half-Heusler BiNiDy, (100) face, terminated by a half-occupied layer of Ni, with DyBi beneath
functional: r2SCAN
remark: 4f levels left out
tensile surface stress averaged over directions: 0.0 N/m

L21 GaVCo$_{2}$, (110) face, GaVCo2-terminated, with GaVCo2 beneath
functional: r2SCAN
tensile surface stress averaged over directions: 2.6 N/m

Ru2Ge3 in P-4c2, (001) surface, ending in half a plane of RuGe2 over Ru
functional: r2SCAN
tensile surface stress averaged over directions: 0.5 N/m

ZnMn4O8 in R-3m, (0001) surface, ending in half a plane of Zn over 4 O
functional: r2SCAN
tensile surface stress averaged over directions: 0.7 N/m

tetragonal Al$_{4}$La$_{5}$Br$_{4}$ in I4/mcm, (105) face, Br-terminated, with Br (out of AlBr), La (out of La$_{3}$Al$_{2}$), La, AlBr, Br, La$_{2}$Al$_{2}$ (out of La$_{3}$Al$_{2}$), Br, La, AlBr, Al (out of AlBr), La and La$_{3}$Al$_{2}$ beneath
functional: r²SCAN+rVV10
tensile surface stress averaged over directions: 0.6 N/m

orthorhombic Zr$_{3}$AsN in Cmcm, (100) face, Zr$_{3}$AsN-terminated, with Zr$_{3}$AsN beneath
functional: r2SCAN
tensile surface stress averaged over directions: 1.4 N/m

LiNbO3-type magnesium titanium trioxide in R3c, (11-20) face, O-terminated, with O and O beneath
functional: r2SCAN
tensile surface stress averaged over directions: 3.8 N/m

cubic molybdenum mononitride in Pm-3m, (111) face, terminated by a half-occupied layer of N, with Mo beneath
functional: r2SCAN
tensile surface stress averaged over directions: -2.8 N/m

tetragonal Ni$_{2}$BaAs$_{2}$ in I4/mmm, (101) face, As-terminated, with Ni beneath
functional: r2SCAN
tensile surface stress averaged over directions: 1.3 N/m

Li2O2 in C2/m, (001) surface, ending in Li over O
functional: r2SCAN
tensile surface stress averaged over directions: 1.0 N/m

triclinic CrCu$_{2}$Ba$_{2}$F$_{12}$ in P-1, (1-10) face, F-terminated, with F, F and Cu beneath
functional: r2SCAN
tensile surface stress averaged over directions: 1.0 N/m

Sr2Rh5B4 in Fmmm, (001) surface, ending in half a plane of Rh over Sr
functional: r2SCAN
tensile surface stress averaged over directions: 0.8 N/m

orthorhombic SnLa$_{6}$P$_{4}$ in Cmcm, (010) face, terminated by 2 La, with LaSn beneath
functional: r²SCAN+rVV10
tensile surface stress averaged over directions: -0.6 N/m

La2RhGa in P21/m, (001) surface, ending in La over Ga
functional: r2SCAN
tensile surface stress averaged over directions: 0.9 N/m

orthorhombic MgLi$_{2}$Br$_{4}$ in Cmmm, (110) face, terminated by a half-occupied layer of Li, with 2 Br beneath
functional: r2SCAN
tensile surface stress averaged over directions: -0.2 N/m

Zr2CoH5 in P4/ncc, (001) surface, ending in CoH (out of CoH2) over 4 H
functional: r2SCAN
tensile surface stress averaged over directions: 0.3 N/m